- Dy6Ni2Sn (space group Immm): DFT (r2SCAN) average net Bader charge per Dy atom 0.97 e, average net Bader charge per Ni atom -1.85 e, average net Bader charge per Sn atom -2.11 e
- Co4Ni15Pd (space group P4/mmm): DFT (r2SCAN) net spin moment 0.97 μ_B/atom
- LaAuSb (space group Cm): r2SCAN+rVV10 enthalpy of formation -1.04 eV per atom
- RuOF3 (space group P2_12_12_1): DFT (r2SCAN) shear modulus 37.4 GPa, Young's modulus E 84.6 GPa, Poisson's ratio σ 0.13, volumetric mass density 4.80 g/cm3, bulk modulus 32.5 GPa, universal elastic anisotropy index 1.1
- V2MnRh (space group P4/mmm): DFT (r2SCAN) net spin moment 0.30 μ_B/atom
- Ca2CuSn6 (space group Amm2): DFT (r2SCAN) minimum copper–tin bond distance d_min 2.52 Å, NN Sn–Sn separation 2.85 Å, minimum calcium–tin bond distance d_min 3.27 Å
- Sr2CePuO6 (space group P2_1/c): DFT (r2SCAN) valence band effective density of states N_v at room temperature 4.8e+20 cm^-3, spacing between the uppermost valence band and the next one of like spin 0.00 eV, magnitude of the VBM offset between spin channels 1.75 eV
- C10H12F8 (space group P2_1/c): r2SCAN + spin-orbit coupling valence-band spin splitting Δ_v 0.00 meV, valence-band spin-splitting strength α_v 0.00 eV Å, SOC-induced conduction-band spin splitting 0.00 meV, linear spin-splitting coefficient of the conduction band 0.00 eV Å